TiRb2Si3O9 (P63/m, no. 176) | DFT (r2SCAN) | B/G 1.43 | longitudinal wave velocity 6.54 km/s | shear-wave speed cs 3.93 km/s | mean sound speed 4.35 km/s | Debye temperature (ΘD) 540 K | amorphous limit of the lattice thermal conductivity 1.4 W/m·K
BeRb2Po2 (Ibam, no. 72) | r2SCAN+rVV10 | hole mass parallel to the c-axis 0.83 m0 | hole mass along the b-axis 2.3 m0 | mh* along a 2.4 m0
ReTl2Br6 (Fm-3m, no. 225) | r2SCAN+rVV10 | VBM-referenced center of mass of the occupied Br 4p partial DOS -2.41 eV
Al4Ag4Ba3 (I-43m, no. 217) | DFT (r2SCAN) | Re(ε) at 633 nm -0.95 | imaginary permittivity ε″ at 633 nm 18